DFT results

## Au₂Ta₃ (space group I4/mmm, No. 139)
HSE06 results
enthalpy of formation: -0.18 eV per atom

## Al₂GaPAs₂ (space group I4̄m2, No. 119)
PBEsol+SOC results
mh* (harmonic average over directions): 0.225 m_0

## BaSrSi (space group F-43m)
HSE12 results
V/N: 40.0 Å3/atom

## Ru₂ZrSc (space group Fm3̄m, No. 225)
AM05 results
enthalpy of formation: -0.59 eV per atom

## Cd2SnSiP4 (space group I-4), -2.4% biaxial strain in the (110) plane
PET-OMat-S (machine-learned potential) results
V/N: 23.2 Å3/atom

## Zn₄MgSe₂Te₃ (space group R3m, No. 160), -2% uniaxial strain along [1-100]
HSE06 results
theoretical Eg: 1.49 eV

## AlHf₂N₃ (space group Immm, No. 71)
BEEF-vdW results
density of states within about 0.2 eV of the Fermi energy: 0.235 states/eV per atom

## NbHf₂Sb (space group P4/mmm, No. 123)
rVV10 results
enthalpy of formation: -0.26 eV per atom

## Pt₂PdSb₂ (space group R3̄m, No. 166)
PBEsol results
density of states within about 0.2 eV of the Fermi energy: 0.366 states/eV per atom

## GaLiRb₂F₆ (space group Fm3̄m, No. 225)
HSE06 results
theoretical smallest direct gap: 8.851 eV

## Cu₂CaSiS₄ (space group I4̄2m, No. 121)
r2SCAN results
volumetric mass density: 3.429 g cm⁻³
nearest-neighbor distance averaged over all atoms: 2.257 angstrom
lattice parameter along the a axis: 5.876 angstrom
unit-cell edge length c: 9.074 angstrom
mean distance d_avg of the 4 nearest atoms from the Ca site: 2.745 angstrom

## V₂ZrScSb₂ (space group I4mm, No. 107)
HSE12s results
V/N: 19.1 Å3/atom

## TiAl (space group Pnma)
PET-OMAD-S (machine-learned potential) results
V/N: 15.9 Å3/atom

## HfSi₇ (space group Fm3̄m, No. 225)
PBEsol results
density of states within about 0.2 eV of the Fermi energy: 0.381 states/eV per atom

## Zn₄S₂SeTe (space group P4̄m2, No. 115)
HSE06 results
theoretical Eg: 1.99 eV

## SiGe (space group Cm, No. 8), at 3 GPa
PET-OMAD-S (machine-learned potential) results
lowest optical phonon frequency at Γ (imaginary shown as negative): 80.79 cm^-1